Calculated properties

According to AM05, cubic Sn3Y has a lowest zone-center optical phonon frequency (negative if imaginary) of 75.08 cm^-1.
According to PET-OMat-S (machine-learned potential), tetragonal NbSbTi in I4mm has a lowest zone-center optical phonon frequency (negative if imaginary) of 163.7 cm^-1.
According to HSE06+D3(BJ), C4Cl3CoO4Ge in R3 (at 2 GPa) has a lowest zone-center optical phonon frequency (negative if imaginary) of 73.72 cm^-1.
According to MACE-MPA-0 (machine-learned potential), Ta2WMo6 in C2/m has a lowest zone-center optical phonon frequency (negative if imaginary) of 138.8 cm^-1.
According to DFT-PBEsol, triclinic Al5Ni4 in P-1 has a lowest zone-center optical phonon frequency (negative if imaginary) of 105.8 cm^-1.
According to PET-OMAD-S (machine-learned potential), monoclinic As3GaIn4Sb2 in Cm has a lowest zone-center optical phonon frequency (negative if imaginary) of 38.04 cm^-1.
According to PET-OMat-S+D3(BJ) (machine-learned potential), rhombohedral CuSbSeTe in R-3m has a lowest zone-center optical phonon frequency (negative if imaginary) of 17.29 cm^-1.
At the DFT-PBEsol level, hexagonal Al2HfNi4Sc in P-6m2 shows a lowest zone-center optical phonon frequency (negative if imaginary) of 117.0 cm^-1.
At the DFT-PBEsol level, Hf2PtSi2 in Immm shows a lowest zone-center optical phonon frequency (negative if imaginary) of 106.0 cm^-1.
At the MACE-MPA-0+D3(BJ) (machine-learned potential) level, rhombohedral Cd3Se2Te3Zn2 in R3m shows a lowest zone-center optical phonon frequency (negative if imaginary) of 20.24 cm^-1.
At the PET-OMat-S (machine-learned potential) level, monoclinic CoFe6Ni6Pt2V in Cm shows a lowest zone-center optical phonon frequency (negative if imaginary) of 95.50 cm^-1.
At the GFN1-xTB (tight binding) level, SnGeSi3 in C2/m shows a lowest zone-center optical phonon frequency (negative if imaginary) of 42.19 cm^-1.
According to DFT-PBEsol, AuCd4 in I4/mmm has a lowest zone-center optical phonon frequency (negative if imaginary) of 29.22 cm^-1.
At the EAM (force field) level, tetragonal Pt7W in I4/mmm shows a lowest zone-center optical phonon frequency (negative if imaginary) of 66.22 cm^-1.
At the DFT-PBEsol level, SrCa3Ir2Ag2N2 in Fmmm shows a lowest zone-center optical phonon frequency (negative if imaginary) of 21.64 cm^-1.
According to MACE-MPA-0 (machine-learned potential), orthorhombic B2GaIn4Sb7 in Imm2 has a lowest zone-center optical phonon frequency (negative if imaginary) of 27.16 cm^-1.